Within DFT-HSE06, TiHfCd₂O₆ [R3] is found to have a calculated smallest direct band-gap energy Eg,dir of 4.07 eV.
TlBiO2Br2 [Pmmn] was studied in DFT-HSE06, where its calculated smallest direct band-gap energy Eg,dir equals 2.06 eV and its calculated band gap with SOC equals 1.76 eV.
In experiments on GeO2 (P42/mnm), the optical gap is 5.35 eV (rutile, direct-allowed transition) and the density is 6.229 g/cm³ (tetragonal). argutite (germanium dioxide) was studied in DFT-HSE06, where its calculated smallest direct band-gap energy Eg,dir equals 3.82 eV and its crystallographic density Dx equals 6.25 g/cc.
Within HSEsol, BaRaLi₄Te₄ [Cmmm] is found to have a calculated smallest direct band-gap energy Eg,dir of 1.98 eV and a crystallographic density Dx of 5.33 g/cc.
Cs₂GeBr₆ [Fm3̄m] was studied in DFT-HSE06, where its calculated smallest direct band-gap energy Eg,dir equals 1.80 eV.
Within DFT-r2SCAN, SnMgLiNa [P4/nmm] (spin polarization neglected) is found to have a calculated smallest direct band-gap energy Eg,dir of 0.32 eV.
PtNa₂I₆ [P3̄1m] was studied in DFT-HSE06, where its calculated smallest direct band-gap energy Eg,dir equals 1.55 eV.
YLuCl₆ [Fm3̄m] was studied in r²SCAN0, where its calculated smallest direct band-gap energy Eg,dir equals 6.59 eV and its crystallographic density Dx equals 2.80 g/cc.
Within DFT-HSE06, potassium gallium sulfate [P3̄] is found to have a calculated smallest direct band-gap energy Eg,dir of 7.20 eV, a crystallographic density Dx of 3.05 g/cc and an E_compound − E_competing phases of -38 meV/atom.
iron phosphate [P1] was studied in DFT-HSE06, where its calculated smallest direct band-gap energy Eg,dir equals 4.36 eV.
Within r²SCAN+rVV10, Cu(OH)F [P21] is found to have a calculated smallest direct band-gap energy Eg,dir of 1.38 eV.
Within r²SCAN+rVV10, RuCs₂I₆ [I4/mmm] is found to have a calculated smallest direct band-gap energy Eg,dir of 0.36 eV.
Measurements on LuPO4 (I41/amd) find a band gap of 8.3 eV. Within DFT-r2SCAN, xenotime-type lutetium phosphate is found to have a calculated smallest direct band-gap energy Eg,dir of 6.81 eV.
Within DFT-PBE, sodium tetrafluoroborate [P6₄22] is found to have a calculated smallest direct band-gap energy Eg,dir of 7.61 eV.
Within DFT-HSE06, VLiK₂O₄ [C222₁] is found to have a calculated smallest direct band-gap energy Eg,dir of 5.68 eV.
NaCa2YPb2 [P-4m2] was studied in DFT-HSE06, where its calculated smallest direct band-gap energy Eg,dir equals 0.85 eV.
ScSr₂LiSi₂ [Pmc2₁] was studied in DFT-HSE06, where its calculated smallest direct band-gap energy Eg,dir equals 1.11 eV.
hexagonal cesium manganese fluoride [P6₃/mmc] was studied in DFT-HSE06, where its calculated smallest direct band-gap energy Eg,dir equals 5.74 eV.
Within DFT-HSE06, FeBe₂O₃ [Cm] is found to have a calculated smallest direct band-gap energy Eg,dir of 3.63 eV.
Within DFT-HSE06, vanadium phosphorus trisulfide [C2/m] is found to have a calculated smallest direct band-gap energy Eg,dir of 3.17 eV.
Within r²SCAN+rVV10, CsOH·2H2O [I4mm] is found to have a calculated smallest direct band-gap energy Eg,dir of 5.68 eV.
Within DFT-r2SCAN, TaPbSrTlO₆ [R3] is found to have a calculated smallest direct band-gap energy Eg,dir of 2.71 eV.
Cs4AsI [P21/m] was studied in DFT-HSE06, where its calculated smallest direct band-gap energy Eg,dir equals 1.12 eV.
Cs2PbO3 [Cmcm] was studied in DFT-HSE06, where its calculated smallest direct band-gap energy Eg,dir equals 2.90 eV.